First-principles data

Ti2CuO5 (C2/c)
functional: r2SCAN+U
magnetic moment per atom: 0.00 μB/atom

BaFe2O4 (Cc)
functional: r2SCAN+U
magnetic moment per atom: 0.00 μB/atom

Na3CoO7C2 (P1)
functional: r2SCAN+U
magnetic moment per atom: 0.00 μB/atom

CaSnO2(C2O4) (Cmmm)
functional: r²SCAN
magnetic moment per atom: 0.00 μB/atom

Sc3SrAs3 (C2/m)
functional: r²SCAN
remark: the magnetic order is undecided
magnetic moment per atom: 0.04 μB/atom

Mo2Te3 (P-1)
functional: r2SCAN+rVV10
magnetic moment per atom: 0.00 μB/atom

VMgO2 (P4/mmm)
functional: r2SCAN+U
magnetic moment per atom: 0.00 μB/atom

Cd4SiAs2Te3 (C2)
functional: r2SCAN+rVV10
magnetic moment per atom: 0.00 μB/atom

Al4Fe3V (I4/mmm)
functional: r²SCAN
magnetic moment per atom: 0.00 μB/atom

AgTiVO5 (Pmn21)
functional: r²SCAN
magnetic moment per atom: 0.00 μB/atom

RuSnPd2Te6 (R-3m)
functional: r2SCAN+rVV10
magnetic moment per atom: 0.00 μB/atom

Na2BeO2 (Fmmm)
functional: r²SCAN
magnetic moment per atom: 0.00 μB/atom